Computed values

We ran r²SCAN+rVV10 on the (01-12) surface of rhombohedral AcPaO<sub>4</sub> (R-3m, no. 166) and found that its ionization potential is 5.84 eV. When the (001) surface of monoclinic AgBiCl<sub>6</sub> (C2, no. 5) is calculated with vdW-DF3-opt2, the ionization potential is 7.59 eV. We ran r²SCAN+rVV10 on the (0001) surface of rhombohedral LuOCl (lutetium oxychloride) (R-3m, no. 166) and found that its ionization potential is 8.17 eV. We ran r²SCAN+rVV10 on the (101) surface of orthorhombic VS (vanadium monosulfide) (Pmmn, no. 59) and found that its ionization potential is 3.79 eV. When the (010) surface of orthorhombic BaBe<sub>2</sub>Se<sub>3</sub> (Cmcm, no. 63) is calculated with r²SCAN+rVV10, the ionization potential is 4.91 eV. When the (110) surface of phoenicochroite (basic lead chromate) (non-spin-polarized) is calculated with r²SCAN+rVV10, the ionization potential is 5.64 eV. We ran r²SCAN+rVV10 on the (100) surface of UO3 (Pm-3m) and found that its ionization potential is 7.08 eV. When the (10-10) surface of hexagonal AlF<sub>3</sub> (aluminum fluoride) (P6/mmm, no. 191) is calculated with r²SCAN+rVV10, the ionization potential is 10.51 eV. We ran r²SCAN+rVV10 on the (0001) surface of rhombohedral Lu<sub>3</sub>InSe<sub>6</sub> (R-3, no. 148) and found that its ionization potential is 6.50 eV. When the (0001) surface of rhombohedral AcSBr (R-3m, no. 166) is calculated with r²SCAN+rVV10, the ionization potential is 6.50 eV. When the (001) surface of GeS2 (P42/nmc) is calculated with r²SCAN+rVV10, the ionization potential is 5.94 eV. We ran r²SCAN+rVV10 on the (001) surface of monoclinic Ce<sub>2</sub>N<sub>2</sub>Te (C2/m, no. 12) and found that its ionization potential is 4.71 eV. We ran r²SCAN+D4 on the (001) surface of tetragonal YBi<sub>2</sub>O<sub>4</sub>Cl (P4/mmm, no. 123) and found that its ionization potential is 6.88 eV. When the (0001) surface of trigonal CaMg<sub>2</sub>Cl<sub>6</sub> (P-31m, no. 162) is calculated with r²SCAN+rVV10, the ionization potential is 8.41 eV. When the (001) surface of tetragonal ThOS (thorium oxysulfide) (P4/nmm, no. 129) is calculated with r²SCAN+D4, the ionization potential is 6.66 eV. We ran r2SCAN on the (100) surface of Dy2S3 (Pnma) (remark: 4f levels left out) and found that its ionization potential is 5.73 eV. When the (0001) surface of rhombohedral HfNF (R-3m, no. 166) is calculated with r²SCAN+rVV10, the ionization potential is 6.27 eV. We ran r²SCAN+rVV10 on the (0001) surface of rhombohedral SrAlGeH (R-3m, no. 166) and found that its ionization potential is 2.91 eV. We ran r2SCAN on the (101) surface of tetragonal BaHo<sub>2</sub>PdO<sub>5</sub> (P4/mbm, no. 127) (remark: 4f levels left out) and found that its ionization potential is 4.28 eV. When the (310) surface of tetragonal NaCa<sub>4</sub>HO<sub>4</sub> (I4/m, no. 87) is calculated with r²SCAN+rVV10, the ionization potential is 4.31 eV. When the (100) surface of cubic LiRhO<sub>2</sub> (Fd-3m, no. 227) is calculated with r2SCAN, the ionization potential is 4.13 eV. We ran r²SCAN+rVV10 on the (0001) surface of rhombohedral Ba<sub>2</sub>SbH (R-3m, no. 166) and found that its ionization potential is 2.72 eV. When the (0001) surface of rhombohedral AgAlTi<sub>2</sub>O<sub>6</sub> (R-3, no. 148) is calculated with r2SCAN, the ionization potential is 4.79 eV. We ran r²SCAN+rVV10 on the (001) surface of monoclinic Li<sub>3</sub>TcO<sub>5</sub> (C2/m, no. 12) and found that its ionization potential is 7.43 eV. We ran r²SCAN+rVV10 on the (0001) surface of TlPb2Cl2F5 (R3m) and found that its ionization potential is 8.25 eV. We ran r²SCAN+rVV10 on the (001) surface of triclinic CsInZr<sub>2</sub>O<sub>6</sub> (P-1, no. 2) and found that its ionization potential is 4.30 eV. When the (001) surface of Pb4CdO4I2 (C2/m) is calculated with r²SCAN+rVV10, the ionization potential is 5.33 eV. When the (0001) surface of CdSb2O6 (P-31m) is calculated with r²SCAN+rVV10, the ionization potential is 7.37 eV. When the (10-10) surface of hexagonal Al<sub>3</sub>BC (P6<sub>3</sub>/mmc, no. 194) is calculated with r²SCAN+rVV10, the ionization potential is 3.93 eV. We ran r²SCAN+rVV10 on the (211) surface of cubic perovskite strontium metasilicate and found that its ionization potential is 6.09 eV. We ran rev-vdW-DF2 on the (001) surface of tetragonal Na<sub>2</sub>Tl<sub>2</sub>OBr<sub>2</sub> (I4/mmm, no. 139) and found that its ionization potential is 5.48 eV. When the (101) surface of tetragonal Cs<sub>2</sub>PdBr<sub>4</sub> (cesium tetrabromopalladate(II)) (P4<sub>2</sub>/mnm, no. 136) is calculated with r²SCAN+rVV10, the ionization potential is 5.63 eV.